Calculated properties

With r2SCAN, we obtain for the fcc Cu Σ9 (221)[1-10] symmetrical tilt grain boundary containing Co (substituting for Cu, 2.61 solute atoms per nm²) (remark: the solute's site lies off the boundary plane) a nearest-neighbor Co-Cu distance (shortest) of 2.46 angstrom, a Bader charge on the cobalt solute of 0.19 e, an increase in normal expansion over the pure, solute-free grain boundary of 0.01 angstrom and a m_Co, magnetic moment of the Co solute of 1.83 μB.